Computed values

two-atom system of uncharged C and Ga in free space, unrestricted formalism, lowest electronic state obtained; scalar-relativistic r²SCAN; net number of unpaired spins (0.125 Å apart): 1; net number of unpaired spins (0.15 Å apart): 1; net number of unpaired spins (0.2 Å apart): 1; net number of unpaired spins (0.25 Å apart): 1; net number of unpaired spins (0.3 Å apart): 1; net number of unpaired spins (0.35 Å apart): 1
bare m-HfO2(-111) surface, reacted XeF2 (split into Xe (on Hf) and 2 × F (on Hf)), areal coverage of 0.76 per square nanometer; r²SCAN on r²SCAN+rVV10 geometries (remark: other products may be lower); shift of the vacuum level by the adsorbate (relative to the adsorbate-free surface): 0.35 eV
wurtzite AlN, (0001) film at -2% biaxial strain; LDA (remark: the same calculation in r2SCAN+rVV10 missed its lab check); optical permittivity perpendicular to c: 4.40; optical permittivity along c: 4.67
180° DW on (31-40) in wurtzite-type ZnO, at +3% biaxial strain transverse to the polar axis, IDB* domain wall, kink-to-kink distance 3½ cells, step carried by the kinks already present; r²SCAN+rVV10; mean bond length of Zn (inside a domain): 1.988 Å; mean bond length of Zn (at the wall): 1.991 Å; mean bond length of Zn (at the moving wall's transition state): 1.995 Å
vacancy-compensated Co-doped Pca2₁ Hf0.5Zr0.5O2, Co on 3.12% of cation sites and vacancies on 1.56% of O sites, zero external stress, random alloy modelled by one Zr16Hf15CoO63 SQS; LDA (remark: not checked against measurements; the gap is narrow, which makes responses unsure); Hill bulk modulus: 219 GPa; Hill shear modulus: 106 GPa
the gas-phase dissociation C2F5CH2OH → CF3CF2CH2 + OH, parent molecule: 2,2,3,3,3-pentafluoro-1-propanol; ωB97M-V//ωB97X-D3(BJ) (remark: not checked against measurements); bond dissociation energy at 0 K: 4.00 eV
asymmetric 44.4° grain boundary (1 -11 5)/(-1 -1 1) (Σ21) in fcc Al; LAK + Landauer transport (remark: the same calculation in r2SCAN missed its lab check); specific resistance: 0.353 fΩ m²; mean electron reflection probability (incident from the (1 -11 5) grain): 33.1 %; mean electron reflection probability (incident from the (-1 -1 1) grain): 32.3 %; Landauer conductance per area: 0.9266 ×10¹⁵ S/m²
C solute at the bcc Mo Σ3 (110) twist boundary, interstitial solute, areal density 1.19 nm⁻²; LAK + Landauer transport (remark: the same calculation in r2SCAN missed its lab check on pure metals' clean boundaries; may not be converged); specific resistance added to the clean boundary's: 0.043 fΩ m²; specific resistance: 0.835 fΩ m²; mean electron reflection probability: 48.1 %; Landauer conductance per area: 0.5765 ×10¹⁵ S/m²
the gas-phase ion-pair formation e⁻ + RhMeF2 → RhMeF⁺ + F⁻ + e⁻; CCSD(T)//ωB97X-D3(BJ) (remark: not checked against measurements); thermochemical threshold energy at 0 K: 9.68 eV
amorphous 2:2:1 indium-gallium-zinc oxide, O atom (neighbours Ga at 1.88 Å (which has 5 O), In at 2.09 Å (5 O), In at 2.23 Å (6 O)), undefected host, quenched structure no. 1; LAK ΔSCF on r²SCAN geometries (remark: not checked against measurements; a learned potential made the glass); core-level O 1s binding-energy shift (relative to its element's mean in the defect-free film): -0.44 eV
Σ5 (310)[001] symmetric tilt GB in CsCl-type RuAl with Sn on Al sites, solute coverage 1.18 atoms/nm²; PBEsol (remark: not checked against measurements); segregation energy from the same sort of site in bulk RuAl (negative if bound) (most stable site): -0.14 eV
gas-phase reaction PdCp(allyl) + H2O → Pd(allyl)(OH) + CpH; ωB97M-V//PBE0-D3(BJ) (remark: not checked against measurements; the saddle lies below the separated products; the barrier from the reactants' complex may be much higher); activation enthalpy at 298 K (one step, from separated reactants): 71.7 kJ/mol; Gibbs energy of activation at 298 K and 1 bar (one step, from separated reactants): 117 kJ/mol; Gibbs energy of activation at 500 K and 1 bar (one step, from separated reactants): 149 kJ/mol; Gibbs energy of activation at 700 K and 1 bar (one step, from separated reactants): 180 kJ/mol
the aqueous oxidation of the Si-Si bond of SiH(SiH3)(OH)-SiH3 (a cluster model of silicon) by HO2⁻, 3 further explicit waters, etchant at 1 mol/L, multistep oxidation; PBE0-D3(BJ)/SMD//B3LYP-D4 (remark: this method missed its lab check; the change with temperature is unreliable); log10 of the Eyring rate per bond in s⁻¹ (80 °C, 1 mol/L of etchant): 7.0
amorphous Al2O3 surface with OH at an areal density of 7.2 nm⁻², surface Al atom (bonded to 3 O, and to C of the adsorbate; 0.8 Å below the adsorbate-free surface's top heavy atom) beside intact adsorbed CF2, areal coverage of 0.90 per square nanometer; PBEsol ΔSCF on r²SCAN+rVV10 geometries (remark: its lab check passed, but had no case like this; one small patch, and a learned potential made the glass; the surface is metastable, as it has a lower form; at best metastable, as a reacted form is lower; a bond of the surface opens); core-level Al 2p3/2 binding-energy shift (relative to the substrate's own line): -0.35 eV
orthorhombic Sc9Ni5Ge8 (Immm), structure optimized with r2SCAN, axes chosen so that c > b > a; r²SCAN + spin-orbit coupling; ballistic conductance per area (across the (001) plane): 0.148 ×10¹⁵ S/m²; ballistic conductance per area (across the (100) plane): 0.420 ×10¹⁵ S/m²; ballistic conductance per area (across the (010) plane): 0.226 ×10¹⁵ S/m²; ballistic conductance per area (across the (110) plane): 0.396 ×10¹⁵ S/m²; ballistic conductance per area (across the (101) plane): 0.414 ×10¹⁵ S/m²; ballistic conductance per area (across the (011) plane): 0.221 ×10¹⁵ S/m²
aqueous-phase oxidation of the Ge-H bond in the GeH(GeH3)F-H cluster model of Ge by the HO2⁻ anion, explicit solvation by 3 extra waters, 1 molar etchant, oxidation in more than one elementary step; PBE0-D3(BJ)/SMD//B3LYP-D4 (remark: this method missed its lab check; the change with temperature is unreliable; ωB97M-V's barriers for Ge and SiGe are far above those from measured etch rates); log10 of the Eyring rate per bond in s⁻¹ (80 °C, 1 mol/L of etchant): -2.3
hydrogen-terminated silicon (100) in the 2×1 reconstruction (one H at each end of every dimer), one impact of a neutral 25 eV Ar atom, incident along the normal, aimed at a point 0.1 Å from the middle of the widest gap between the top atoms, on a line that passes 1.91 Å from Si 1.2 Å below the top and 0.15 Å from Si 2.5 Å below the top, slab at 0 K; r²SCAN molecular dynamics (remark: the slab is thin for this impact; one trajectory, not a mean); kinetic energy of the atoms that stay (at the run's end, after 551 fs): 2.87 eV; gain in potential energy (at the run's end, after 551 fs): 10.46 eV; energy carried off by the damping that stands for the surrounding solid (at the run's end, after 551 fs): 11.41 eV
a-Ta2O5 slab with 4.7 surface OH per nm², H2O adsorbed on a full inhibitor layer of acetic acid (bound by AcOH + OH* → C2H3O2* + H2O; 3.9 per nm²), 1.27 nm² surface unit cell; transition-state theory on HSE06-D3(BJ)//r²SCAN+rVV10 (remark: r2SCAN+rVV10 missed its lab check on layers' densities and losses; includes a rearrangement of the surface; one patch of a glass that a learned potential made; the reference surface relaxed to a lower form; the slab has a lower form); Arrhenius activation energy of molecular desorption (250 °C): 1.00 eV; log10 of the rate constant of molecular desorption in s⁻¹ (150 °C): 5.5; log10 of the rate constant of molecular desorption in s⁻¹ (250 °C): 7.7; log10 of the rate constant of molecular desorption in s⁻¹ (350 °C): 9.3; log10 of the rate constant of molecular desorption in s⁻¹ (450 °C): 10.3
Mn at the (10-11)[1-210] symmetric tilt grain boundary of hcp Ru, one solute per 0.66 nm² of GB, occupying the Ru site that is most compressed; r2SCAN (remark: this method missed its lab check); segregation energy from a substitutional site in bulk Ru (negative if bound): -0.24 eV
WF6 + C6H5OH → W(OC6H5)F5 + HF transition state (gas phase), singlet path; second reactant: a molecular model of a phenolic hydroxyl; surface modeled: an oxidised carbon mask, or a resist; ωB97X-D3(BJ); W-F distance (breaking bond): 2.23 Å; W-F Mayer bond order (breaking bond): 0.45; H-O distance (breaking bond): 1.28 Å; H-O Mayer bond order (breaking bond): 0.33; W-O distance (forming bond): 2.04 Å; W-O Mayer bond order (forming bond): 0.76
reaction Co(iPr-dad)* → Co* + iPr-dad* on Al/Co-terminated CoAl(110), iPr-dad: 1,4-diisopropyl-1,4-diazabutadiene; rev-vdW-DF2 (remark: this method puts whole depositions too far uphill; the program warned about an electronic state); reaction energy (each species adsorbed separately): -0.46 eV
Tl interstitial in a-Si3N4, average of the lowest-energy sites of the cells; r2SCAN (remark: not checked against measurements; a learned potential made the glass; the guest binds to a flaw of the glass in some cells; charge or spin leaves the guest in some cells; inside a band); transition level above valence band (+2/+1): -0.21 eV
reaction Ir(MeCp)* + O* → Ir(cyclo[C(CH2)CHCHCHCH])* + OH* on Ir(211); r²SCAN+rVV10//rev-vdW-DF2 (remark: this method puts whole depositions too far uphill); reaction energy (each species adsorbed separately): -0.79 eV
BH* → B* + H* on Rh(211); optB88-vdW//rev-vdW-DF2 (remark: not checked against measurements); reaction energy (each species adsorbed separately): -0.30 eV